Within PBEsol, BeHgZn2Te4 (P-4m2) (ordering with Pmm2 symmetry, 57% of pairs unlike) is found to have an energy relative to the Pmm2 order with 29% unlike pairs of 1.655 meV/atom.